Calculations on melt-quenched amorphous (ZnO)0.864(Ga2O3)0.136 with r²SCAN+rVV10 (remark: a learned potential made the glass) yield a density ρ of 5.374 g/cm3, a Young's modulus of elasticity of 91.549 GPa, a ⟨CN_cation⟩ of 4.180, an average bond length of 1.955 Å and a ΔE_form of -1.666 eV per atom.
With r²SCAN+rVV10, we obtain for melt-quenched amorphous (TiO2)0.6(ZrO2)0.4 (remark: a learned potential made the glass; this method failed its lab check; its conductivities tend to be low) a κAF at 300 K of 1.12 W m⁻¹ K⁻¹ and a Dth at 300 K of 0.426 mm²/s.
Calculations on melt-quenched amorphous B44H28Si28 (ρ = 1.985 g/cm³) with r²SCAN with HSE06's shift (remark: a learned potential made the glass; this method failed a lab check: refractive index) yield an optical constant n at 633 nm of 3.280.
Calculations on melt-quenched amorphous (SnO2)0.545(In2O3)0.212(ZrO2)0.17(GeO2)0.073 with r²SCAN+rVV10 (remark: a learned potential made the glass; this method failed its lab check; its conductivities tend to be low) yield a κAF(100 K) of 0.444 W m⁻¹ K⁻¹, a κAF(150 K) of 0.596 W m⁻¹ K⁻¹, a κAF(200 K) of 0.702 W m⁻¹ K⁻¹, a κAF(250 K) of 0.776 W m⁻¹ K⁻¹, a κAF(400 K) of 0.892 W m⁻¹ K⁻¹ and a κAF(500 K) of 0.927 W m⁻¹ K⁻¹.